Ca₃ZnGe₂ [Pnma, #62] by r²SCAN+rVV10 -> E_form -0.64 eV atom⁻¹